* Mg2LaTaO6 (space group C2/m): hybrid DFT (HSE06) (remark: doubtful) directionally averaged hole effective mass (harmonic mean) 1.610 m_e
* WTiSe₄ (space group #65): RPA@r2SCAN heat of formation -0.58 eV per atom
* YbNi₂As₂ (space group #139), +2% (100) biaxial strain: rSCAN (remark: 4f levels left out) calculated bandgap 0.00 eV
* CsAgC₂ (space group #131): hybrid DFT (HSE06) heat of formation 0.32 eV per atom
* MgGeAl₂In₂S₈ (space group #8): DFT (r2SCAN) lattice constant a 12.73 Å, lattice constant b 7.488 Å, c lattice constant 7.446 Å, crystallographic density Dx 3.607 g/cc, average distance from each atom to its closest neighbor 2.396 Å, β (conventional cell) 124.3 °
* YWN₃ (space group #11): SCAN+rVV10 heat of formation -1.22 eV per atom
* FeCo₂Rh (space group #25): v2-sregTM (remark: not the ground state) net magnetic moment μ 1.71 μB per atom
* ZrCo₃Ge₂Si₂ (space group #6): r2SCAN+rVV10 mean density of states in a window of roughly ±0.2 eV centred on EF 0.609 states/eV per atom